r²SCAN predicts that tetragonal tantalum nitride Ta$_4$N$_5$ (I4/m, no. 87) has a critical tensile strain ε$_c$ at peak stress of 12 % and an ideal tensile strength in the [001] direction of 41.7 GPa.